Calculated properties

According to B2GP-PLYP-D3(BJ)//ωB97X-D3(BJ), the gas-phase ion-pair formation e⁻ + HfCl2(NEtMe) → HfCl(NEtMe)⁺ (rearranged) + Cl⁻ + e⁻ (remark: not checked against measurements) has an E_th (thermochemical, 0 K) of 7.83 eV.